DFT results

Within optB86b-vdW, Ni2RhIr7 (#156) (+3% uniaxial strain along [0001]) (remark: doubtful: the average over energy may be far from the value at the Fermi level itself, and can even change the other way) is found to have an electronic density of states near the Fermi level (within about 0.2 eV) of 1.496 states/eV per atom.
Within revTPSS, CuCoRhIr (#156) is found to have an electronic density of states near the Fermi level (within about 0.2 eV) of 0.894 states/eV per atom, a Fermi velocity averaged over the Fermi surface of 3.687 10⁵ m/s, an electron spin polarization in an energy window around E_F of 7.43 % and a largest single-site spin moment (m_max) of 1.950 Bohr magnetons.
Sc2KCl6 (#162) was studied in DFT-LDA, where its electronic density of states near the Fermi level (within about 0.2 eV) equals 1.013 states/eV per atom.
Within DFT (PBEsol), CuV2 (#164) is found to have an electronic density of states near the Fermi level (within about 0.2 eV) of 1.224 states/eV per atom.
Within r2SCAN+rVV10, Ir2ScHf (#225) is found to have an electronic density of states near the Fermi level (within about 0.2 eV) of 0.763 states/eV per atom and a Fermi velocity averaged over the Fermi surface of 5.085 10⁵ m/s.
Within DFT (PBEsol), ordered Sr0.5Ca0.5MgAg2 (#25) (+1.2% biaxial strain in the (010) plane) is found to have an electronic density of states near the Fermi level (within about 0.2 eV) of 0.454 states/eV per atom, a total energy per atom referenced to zero strain of 1.329 meV per atom and a half-trace of the in-plane stress tensor (compression negative) of 0.853 GPa.
Within DFT (PBEsol), ordered GaAs0.4Sb0.6 (#160) is found to have an electronic density of states near the Fermi level (within about 0.2 eV) of 0.035 states/eV per atom.
Within r2SCAN meta-GGA, ZrCo2Si2 (#139) is found to have an electronic density of states near the Fermi level (within about 0.2 eV) of 0.432 states/eV per atom, a G_H of 125.9 GPa, an E_VRH of 312.1 GPa, a C11 of 346.2 GPa, a C12 of 128.6 GPa and a C13 of 122.6 GPa.
Within r2SCAN+rVV10, Ba6InAu (I4/mmm) is found to have an electronic density of states near the Fermi level (within about 0.2 eV) of 0.950 states/eV per atom.
Within vdW-DF-cx, gallium dibromide (GaBr2) (#164) is found to have an electronic density of states near the Fermi level (within about 0.2 eV) of 0.782 states/eV per atom, a Fermi velocity averaged over the Fermi surface of 3.008 10⁵ m/s and a total energy with respect to the Cm structure of 168.8 meV per atom.
W2N3 (P63/mmc) (at 6 GPa) was studied in rVV10, where its electronic density of states near the Fermi level (within about 0.2 eV) equals 0.393 states/eV per atom.
In3CuAg4 (#10) was studied in v2-sregTM, where its electronic density of states near the Fermi level (within about 0.2 eV) equals 0.261 states/eV per atom.
Within AM05, Fe6CGe2 (#189) is found to have an electronic density of states near the Fermi level (within about 0.2 eV) of 0.769 states/eV per atom, an electron spin polarization in an energy window around E_F of -64.91 % and a largest single-site spin moment (m_max) of 2.083 Bohr magnetons.
Within r2SCAN+rVV10, ZnPd2CoSc4 (#166) is found to have an electronic density of states near the Fermi level (within about 0.2 eV) of 0.568 states/eV per atom.
Ru5Mo2Nb3 (#123) was studied in DFT (PBEsol), where its electronic density of states near the Fermi level (within about 0.2 eV) equals 1.129 states/eV per atom.
Within DFT (PBEsol), InZn2Sb2 (#164) is found to have an electronic density of states near the Fermi level (within about 0.2 eV) of 0.314 states/eV per atom.
Within optB88-vdW, Zr3Se (#63) (on the lattice of Ti3Se) is found to have an electronic density of states near the Fermi level (within about 0.2 eV) of 0.576 states/eV per atom.
Within LDA (VWN), PbZn4Cu5 (#123) is found to have an electronic density of states near the Fermi level (within about 0.2 eV) of 0.288 states/eV per atom.
Within DFT (PBEsol), ordered Mg0.2Cd0.8O (#87) (-1% uniaxial strain along [100]) is found to have an electronic density of states near the Fermi level (within about 0.2 eV) of 0.131 states/eV per atom, a total energy per atom referenced to zero strain of 0.601 meV per atom and an axial stress under uniaxial loading (tensile positive) of -1.461 GPa.
Nb3Fe2Cu (P4/mmm) (on the lattice of Hf3Fe2Cu) was studied in MS-PBEl, where its electronic density of states near the Fermi level (within about 0.2 eV) equals 1.025 states/eV per atom, its electron spin polarization in an energy window around E_F equals 33.62 % and its largest single-site spin moment (m_max) equals 1.653 Bohr magnetons.
MgPt3 (#139) was studied in DFT (PBEsol), where its electronic density of states near the Fermi level (within about 0.2 eV) equals 1.100 states/eV per atom, its Fermi velocity averaged over the Fermi surface equals 2.500 10⁵ m/s, its G_H equals 76.42 GPa, its E_VRH equals 204.2 GPa, its C11 equals 283.4 GPa and its C12 equals 168.9 GPa.
Within r2SCAN+rVV10, Pt3RuZr2Si4 (#115) (at 15 GPa) is found to have an electronic density of states near the Fermi level (within about 0.2 eV) of 0.319 states/eV per atom.
Ru2MoNb3 (#123) was studied in r2SCAN meta-GGA (remark: doubtful), where its electronic density of states near the Fermi level (within about 0.2 eV) equals 0.707 states/eV per atom.
Within r2SCAN meta-GGA, Au5W (#189) is found to have an electronic density of states near the Fermi level (within about 0.2 eV) of 0.574 states/eV per atom.